Computed values

Calculations on a (100)-oriented surface of TaYGe (P4/nmm) (4.0 Å thick layer) with r2SCAN+SOC yield an electron work function of 3.3 eV.